[r2SCAN meta-GGA] ZnAg3Mg4 [R-3m]: DOS at the Fermi level = 0.26 per eV per atom
[r2SCAN meta-GGA] MnPd4Sn [C2/m]: DOS at the Fermi level = 0.34 per eV per atom
[r2SCAN meta-GGA] Y4GeSiS2 [I-4m2]: DOS at the Fermi level = 0.15 per eV per atom
[r2SCAN meta-GGA] CrCoIr2 [Cmcm]: DOS at the Fermi level = 0.63 per eV per atom
[r2SCAN meta-GGA] Sn4AgPd3La2 [P-4m2]: DOS at the Fermi level = 0.44 per eV per atom
[r2SCAN meta-GGA] Co4Hf3Sc [Pmmm]: DOS at the Fermi level = 0.40 per eV per atom
[r2SCAN meta-GGA] Cu3BaS3 [R-3]: DOS at the Fermi level = 0.60 per eV per atom
[r2SCAN meta-GGA] SrMg3In [P21/m]: DOS at the Fermi level = 0.46 per eV per atom